First-principles data

[PBEsol+D3(BJ)] monoclinic cesium tetrachloromercurate in P21, no. 4, +1.6% (010) biaxial strain (remark: doubtful: it relaxed to a cell whose proportions differ from the given one's by over 8%): hole effective mass (harmonic mean over directions) = 0.980 m_0, ΔE vs. the undeformed cell = 1.708 meV atom⁻¹, avg. in-plane stress (+ = tension) = 0.510 GPa